When NiAgCuAl (Pmmm) is calculated with DFT-HSE06 (remark: doubtful: it includes the strain energy of another functional's geometry), the ΔEf is -0.1 eV atom⁻¹.
We ran DFT-HSE06 on Cu2CdSiS2Se2 (C2) and found that its shear sound speed (polycrystalline) is 2.414 km/s and its Debye temperature (elastic) is 291.5 K.
When Hg4P6N12O (I-43m) is calculated with DFT (LDA), the K0 is 179 GPa.
When Cs6TaNbS8 (P-43m) is calculated with DFT-PBEsol, the absorption index k at 193 nm is 1.379.
When Zn4SeSTe2 (Ama2) is calculated with DFT-r2SCAN, the cell volume per atom is 25 Å3/atom.
When TiCo4Ge3 (I4/mmm) is calculated with DFT-PBEsol, the shear sound speed (polycrystalline) is 1.874 km/s and the Debye temperature (elastic) is 277.3 K.
We ran PET-OMat-S (machine-learned potential) on CaCu5-type YCo5 (+0.5% uniaxial strain parallel to [11-20]) and found that its strain energy Es is 0.148 meV atom⁻¹ and its σ_uniaxial (tensile > 0) is 0.674 GPa.
We ran WC on InBi (P4/nmm) ((100)-plane biaxial strain: +4.5%) (remark: doubtful) and found that its density of states N(E) averaged over approximately EF ± 0.2 eV is 0.316 states/eV per atom and its mean magnitude of the group velocity on the Fermi surface is 6.224 10⁵ m/s.
When PdSe (P6_3/mmc) is calculated with DFT-r2SCAN (remark: doubtful: it includes the strain energy of another functional's geometry), the energy per atom referenced to the R-3m structure is -61.09 meV atom⁻¹.
When CdGa2Te4 (P-42m) (in the MgGa2Te4 lattice) is calculated with HSE06+BSE, the median energy of optical excitations is 3.814 eV.
We ran rVV10 on 2H-NbSe2 (P63/mmc) (+3% uniaxial strain along [1-100]) and found that its calculated energy gap is 0.0 eV. When unstrained NbSe2 (P63/mmc) is measured, the band gap is 0 eV (a metal, no gap).
When PbCu3InS4 (Ama2) is calculated with AM05, the calculated smallest direct gap is 0.846 eV.